Crystal; Space group; System; Method; Distance from Na to its nearest atom (in the bulk, charge +1) [Å]; Löwdin charge of Na (in the bulk, charge +1) [e]
GaN; P6₃mc; interstitial Na atom at an edge-type threading dislocation (a-type), Burgers vector 1/3⟨11-20⟩, line along [0001], glide plane (1-100), core structure: 5/7 ring, one defect per 10.4 Å of line; r²SCAN; 2.13; 0.87